Simulation summary

With r2SCAN+rVV10, we obtain for triclinic C30H28CuN8O6S2 in P-1, triclinic a mean Bader effective charge QB of Cu of 1.24 e, a mean Bader effective charge QB of C of 0.24 e, a mean Bader effective charge QB of O of -0.75 e, a mean Bader effective charge QB of N of -0.92 e, a mean Bader effective charge QB of H of 0.10 e and a mean Bader effective charge QB of S of 0.20 e. Calculations on orthorhombic Tl2MnBr3F in Immm, orthorhombic with r2SCAN+U+rVV10 yield a mean Bader effective charge QB of Tl of 0.69 e, a mean Bader effective charge QB of Mn of 1.49 e, a mean Bader effective charge QB of Br of -0.68 e and a mean Bader effective charge QB of F of -0.83 e. Calculations on rhombohedral Na2MnSnCl6 (sodium manganese tin chloride) in R3, rhombohedral with r2SCAN+U+rVV10 yield a mean Bader effective charge QB of Na of 0.88 e, a mean Bader effective charge QB of Mn of 1.47 e, a mean Bader effective charge QB of Sn of 1.35 e and a mean Bader effective charge QB of Cl of -0.76 e. With r2SCAN, we obtain for tetragonal Mg-Rh-Ga compound Mg4RhGa in I4/mcm, tetragonal a mean Bader effective charge QB of Mg of 1.35 e, a mean Bader effective charge QB of Rh of -3.44 e and a mean Bader effective charge QB of Ga of -1.95 e. Calculations on monoclinic C2H5N4O3PZn in P21/c, monoclinic with r2SCAN+rVV10 yield a mean Bader effective charge QB of Zn of 1.40 e, a mean Bader effective charge QB of C of 1.82 e, a mean Bader effective charge QB of P of 3.67 e, a mean Bader effective charge QB of O of -1.52 e, a mean Bader effective charge QB of N of -1.38 e and a mean Bader effective charge QB of H of 0.28 e. With r2SCAN, we obtain for tetragonal Ca-Pt-In-Sn compound Ca2Pt4InSn3 in P-4m2, tetragonal a mean Bader effective charge QB of Ca of 1.48 e, a mean Bader effective charge QB of Pt of -1.28 e, a mean Bader effective charge QB of In of 0.56 e and a mean Bader effective charge QB of Sn of 0.53 e. Calculations on cubic RhSi64 (rhodium silicide) in P-43m, cubic with r2SCAN yield a mean Bader effective charge QB of Rh of -0.53 e and a mean Bader effective charge QB of Si of 0.01 e. Calculations on monoclinic PbLu2F8 (lead lutetium fluoride) in C2/m, monoclinic with r2SCAN yield a mean Bader effective charge QB of Pb of 1.67 e, a mean Bader effective charge QB of Lu of 2.38 e and a mean Bader effective charge QB of F of -0.80 e. With r2SCAN, we obtain for orthorhombic CaAuGe (calcium gold germanide) in Imm2, orthorhombic a mean Bader effective charge QB of Ca of 1.41 e, a mean Bader effective charge QB of Au of -1.06 e and a mean Bader effective charge QB of Ge of -0.35 e. With r2SCAN, we obtain for tetragonal Y2Mn3FeGe4 (yttrium manganese iron germanide) in P-4m2, tetragonal a mean Bader effective charge QB of Y of 1.69 e, a mean Bader effective charge QB of Mn of 0.40 e, a mean Bader effective charge QB of Fe of 0.08 e and a mean Bader effective charge QB of Ge of -1.17 e. With r2SCAN, we obtain for orthorhombic Mg-Pd-Zn compound Mg3Pd2Zn3 in Cmcm, orthorhombic a mean Bader effective charge QB of Mg of 1.54 e, a mean Bader effective charge QB of Pd of -1.56 e and a mean Bader effective charge QB of Zn of -0.50 e. With r2SCAN, we obtain for Sr2PdCu4Sb3 in P-4m2 a mean Bader effective charge QB of Sr of 1.41 e, a mean Bader effective charge QB of Pd of -0.56 e, a mean Bader effective charge QB of Cu of -0.11 e and a mean Bader effective charge QB of Sb of -0.61 e. Calculations on monoclinic NaY(NH2)4 in Cc, monoclinic with r2SCAN yield a mean Bader effective charge QB of Na of 0.87 e, a mean Bader effective charge QB of Y of 2.22 e, a mean Bader effective charge QB of N of -1.42 e and a mean Bader effective charge QB of H of 0.32 e. Calculations on C17H15BrN2O2 in P-1 with r2SCAN+rVV10 yield a mean Bader effective charge QB of C of 0.24 e, a mean Bader effective charge QB of H of 0.06 e, a mean Bader effective charge QB of O of -1.16 e, a mean Bader effective charge QB of N of -1.32 e and a mean Bader effective charge QB of Br of -0.06 e. Calculations on tetragonal Y-Pt-In compound Y4PtIn3 in P4/mmm, tetragonal with r2SCAN yield a mean Bader effective charge QB of Y of 1.50 e, a mean Bader effective charge QB of Pt of -2.01 e and a mean Bader effective charge QB of In of -1.34 e. With r2SCAN, we obtain for tetragonal Li6Te2S in I4/mmm, tetragonal a mean Bader effective charge QB of Li of 0.88 e, a mean Bader effective charge QB of Te of -1.75 e and a mean Bader effective charge QB of S of -1.79 e. Calculations on monoclinic Hf2Zr4In3N3 (hafnium zirconium indium nitride) in C2/c, monoclinic with r2SCAN yield a mean Bader effective charge QB of Hf of 1.50 e, a mean Bader effective charge QB of Zr of 1.46 e, a mean Bader effective charge QB of In of -0.95 e and a mean Bader effective charge QB of N of -2.00 e. Calculations on tetragonal La-Ag-Ga compound La3AgGa2 in P4/mmm, tetragonal with r2SCAN yield a mean Bader effective charge QB of La of 1.21 e, a mean Bader effective charge QB of Ag of -1.09 e and a mean Bader effective charge QB of Ga of -1.27 e. With r2SCAN, we obtain for monoclinic Ni3ZnSi5 (nickel zinc silicide) in C2/c, monoclinic a mean Bader effective charge QB of Ni of -0.92 e, a mean Bader effective charge QB of Zn of 0.41 e and a mean Bader effective charge QB of Si of 0.47 e. With r2SCAN+rVV10, we obtain for monoclinic Cd2BeBr6 (cadmium beryllium bromide) in C2/c, monoclinic a mean Bader effective charge QB of Cd of 1.05 e, a mean Bader effective charge QB of Be of 1.69 e and a mean Bader effective charge QB of Br of -0.63 e. Calculations on TiCo10B3 in Fm-3m with r2SCAN yield a mean Bader effective charge QB of Ti of 1.46 e, a mean Bader effective charge QB of Co of 0.00 e and a mean Bader effective charge QB of B of -0.49 e. With r2SCAN, we obtain for tetragonal Li2LaPuO2Se2 in P4mm, tetragonal a mean Bader effective charge QB of Li of 0.87 e, a mean Bader effective charge QB of La of 2.05 e, a mean Bader effective charge QB of Pu of 2.02 e, a mean Bader effective charge QB of O of -1.34 e and a mean Bader effective charge QB of Se of -1.57 e. With r2SCAN, we obtain for rhombohedral Ca-Rh-Ga compound Ca4Rh9Ga5 in R-3m, rhombohedral a mean Bader effective charge QB of Ca of 1.38 e, a mean Bader effective charge QB of Rh of -0.80 e and a mean Bader effective charge QB of Ga of 0.34 e. Calculations on cubic Sr4NiSb3O12 in Im-3m, cubic with r2SCAN+U yield a mean Bader effective charge QB of Sr of 1.65 e, a mean Bader effective charge QB of Ni of 1.36 e, a mean Bader effective charge QB of Sb of 2.89 e and a mean Bader effective charge QB of O of -1.39 e. Calculations on Sr2MnPd4Ge3 in P-4m2 with r2SCAN yield a mean Bader effective charge QB of Sr of 1.41 e, a mean Bader effective charge QB of Mn of 0.69 e, a mean Bader effective charge QB of Pd of -0.79 e and a mean Bader effective charge QB of Ge of -0.11 e. Calculations on Sr7Cu44As23 in Fm-3m with r2SCAN yield a mean Bader effective charge QB of Sr of 1.40 e, a mean Bader effective charge QB of Cu of 0.17 e and a mean Bader effective charge QB of As of -0.75 e. Calculations on tetragonal Ca-Ga-Al compound Ca5Ga4Al in P4/mmm, tetragonal with r2SCAN yield a mean Bader effective charge QB of Ca of 1.30 e, a mean Bader effective charge QB of Ga of -1.32 e and a mean Bader effective charge QB of Al of -1.21 e. With r2SCAN, we obtain for orthorhombic Ti-Rh-Pd-Cu compound TiRhPdCu in Pmmm, orthorhombic a mean Bader effective charge QB of Ti of 1.54 e, a mean Bader effective charge QB of Rh of -0.78 e, a mean Bader effective charge QB of Pd of -0.71 e and a mean Bader effective charge QB of Cu of -0.05 e. With r2SCAN, we obtain for hexagonal Mg-Zn-Ga compound Mg10Zn3Ga3 in P-62m, hexagonal a mean Bader effective charge QB of Mg of 1.45 e, a mean Bader effective charge QB of Zn of -2.27 e and a mean Bader effective charge QB of Ga of -2.56 e. Calculations on LaPd12 in I4/mmm with r2SCAN yield a mean Bader effective charge QB of La of 1.74 e and a mean Bader effective charge QB of Pd of -0.14 e. With r2SCAN, we obtain for monoclinic Ba2Zr3O8 (barium zirconium oxide) in C2/m, monoclinic a mean Bader effective charge QB of Ba of 1.62 e, a mean Bader effective charge QB of Zr of 2.62 e and a mean Bader effective charge QB of O of -1.39 e. Calculations on rhombohedral Ta-Ag-Au compound TaAgAu2 in R3m, rhombohedral with r2SCAN yield a mean Bader effective charge QB of Ta of 0.90 e, a mean Bader effective charge QB of Ag of 0.08 e and a mean Bader effective charge QB of Au of -0.49 e.